Simulation summary

We ran r2SCAN+rVV10 with HSE06 band edges on Fm-3m NiO(100) on Pnma CaZrO3(010) and found that its valence offset (film less substrate) is 0.987 eV and its conduction offset (film less substrate) is -0.0183 eV. When R-3m Cs2O(0001) on F-43m InP(111)B is calculated with r2SCAN+rVV10 with HSE06 band edges, the valence offset (film less substrate) is -0.0964 eV and the conduction offset (film less substrate) is 0.789 eV. When a ferroelectric orthorhombic HfO2(110)/BeSe(110) stack is calculated with r2SCAN+rVV10 with HSE06 band edges, the valence offset (film less substrate) is -4.08 eV and the conduction offset (film less substrate) is -1.37 eV. When a LiC(101)/CdTe(110) stack is calculated with r2SCAN+rVV10 with HSE06 band edges, the valence offset (film less substrate) is -2.46 eV and the conduction offset (film less substrate) is 0.888 eV.